r2SCAN+rVV10 run on monoclinic Cu2CdSiTe2Se2 (C2, monoclinic) finished: magnetic moment = 0.00 μB per atom
DFT-r2SCAN run on tetragonal Cr4Al (I4/m, tetragonal), (001) surface finished: work function = 3.86 eV
DFT-r2SCAN run on CePdSb (P63/mmc) finished: formation energy = -1.19 eV per atom
DFT-r2SCAN run on tetragonal ScNi12Sn3 (P4/mmm, tetragonal) finished: volume = 12.5 Å³ per atom
r2SCANh run on tetragonal Be8Sn7GeAs16 (I-4, tetragonal) finished: computed band gap = 1.34 eV
DFT-r2SCAN run on orthorhombic Mg2Ag3Ga (Cmmm, orthorhombic), C interstitial (C(i)) finished: volume that one added C atom takes up = 10.2 Å³, change of the cell's net moment with one C atom added = 0.00 μB
DFT-r2SCAN run on hexagonal ScFe3Si2 (P6/mmm, hexagonal) finished: bulk modulus = 151 GPa
DFT-r2SCAN run on trigonal Mn2Co3Al (P-3m1, trigonal) finished: mean energy of a set of vacancies = 1.64 eV
r2SCAN+rVV10 run on Zr5In3Si (P63/mcm), (21-30) surface finished: surface energy = 1.83 J/m²
DFT-PBEsol run on Nb4AlC3 MAX phase, (10-10) surface finished: surface energy = 2.32 J/m²
r2SCAN+rVV10 run on monoclinic BaSr2Y2Cu2PtO10 (Cm, monoclinic) finished: density-of-states mass of the electrons = 10.10 mₑ, density-of-states mass of the holes = 4.34 mₑ, electrons' least distance to the next band, among the states near their edge = 0.96 eV, electron mass in the lightest direction = 4.83 mₑ, distance from the electrons' edge to the other spin's = 0.09 eV, electrons' distance to the next band at their edge = 1.43 eV
DFT-r2SCAN run on MgV3O6 (C2/m) finished: largest atomic moment = 0.93 μB, magnetisation = 0.00 T, lead of parallel spins over the best other order = -15 meV per magnetic atom
r2SCAN+rVV10 run on rhombohedral Y2Zn15Ga2 (R-3m, rhombohedral) finished: density = 7.34 g/cm³, energy above competing phases = 9 meV/atom, cohesive energy = 2.39 eV/atom, states at Fermi level = 0.21 per eV per atom
DFT-r2SCAN run on monoclinic Ca8Y7Bi8ZrSe32 (C2/m, monoclinic) finished: computed band gap = 0.33 eV
r2SCAN+rVV10 run on rhombohedral Ag2CdSn3Se8 (R-3m, rhombohedral) finished: bulk modulus = 60 GPa
r2SCAN+rVV10 run on orthorhombic BaYCuSe3 (Cmcm, orthorhombic) finished: volume = 25.5 Å³ per atom
r2SCAN+rVV10 run on orthorhombic YNiGa (Pnma, orthorhombic), (100) surface, treated as non-magnetic finished: surface energy = 1.72 J/m²
r2SCAN+rVV10 run on orthorhombic C2N2Se (Cmce, orthorhombic), (001) surface finished: surface energy = 0.06 J/m²
HISS run on monoclinic Rb2Zn3O4 (C2/c, monoclinic) finished: computed band gap by HISS = 3.98 eV, computed excess of the least direct gap over the band gap by HISS = 0.00 eV
the study of doping limits (r2SCAN, against HSE06's band edges) run on tetragonal LiCuIn2Te4 (I-4, tetragonal) finished: n-type doping limit below the conduction-band bottom = 0.39 eV, p-type doping limit above the valence-band top = 0.12 eV
r2SCAN+rVV10 run on tetragonal ZnBe3Te4 (I-42m, tetragonal) finished: computed least direct gap = 2.33 eV
DFT-HSE06 run on tetragonal LiMg2InTe4 (I-42m, tetragonal) finished: formation energy = -0.90 eV per atom
r2SCAN+rVV10 run on orthorhombic Sc4Sb3Te (Cmmm, orthorhombic) finished: formation energy = -1.21 eV per atom
DFT-HSE06 run on rock-salt calcium monosulfide finished: computed least direct gap = 4.32 eV; vs expt.: smallest direct gap 5.3 eV